{"formula": "In2SeTe", "sg": "#160", "xc": "PBE+D3", "remark": "doubtful: it includes the strain energy of another functional's geometry", "formation energy per atom [eV atom⁻¹]": -0.45}
{"formula": "MoPt2-type Ni2V", "case": "(100) slab, 6.2 Å thin film", "xc": "r²SCAN", "average nearest-neighbor distance ⟨dNN⟩ [angstrom]": 2.392, "slab thickness between the outermost nuclei [angstrom]": 4.821, "shortest nearest-neighbor distance [angstrom]": 2.354}
{"formula": "HgIn2", "sg": "#139", "case": "(100) slab, 6.8 Å thin film", "xc": "GGA-PBEsol", "surface energy σ [J m-2]": 0.54}
{"formula": "CdMnTe2", "sg": "#156", "case": "(11-20) slab, 6.8 Å thin film", "xc": "GGA-PBE", "remark": "not the ground state", "VBM depth below vacuum [eV]": 4.82}